DFT results

orthorhombic TiTaAl4(010) [Cmcm] (d_slab = 6.1 Å) was studied in HSE06, where its average DOS within approximately ±0.2 eV of the Fermi level equals 0.359 states/eV per atom.
Within PBEsol, a neutral N-site vacancy (V_N) in triclinic Hf6C3N2O [P-1] (36-atom cell, chemical potentials of the pure elements) is found to have a formation energy E_f of 3.36 eV.